{"formula": "Ti replacing Co at the Σ = 5 (310)[001] symmetrical tilt grain boundary in C1 (fluorite) CoSi₂", "case": "1.12 solutes per nm² of boundary", "xc": "RPBE", "remark": "not checked against measurements; a lower structure may exist; a lower, rearranged form isn't counted", "segregation energy at the most favorable site relative to the corresponding bulk CoSi₂ site, negative if segregating [eV]": -1.77}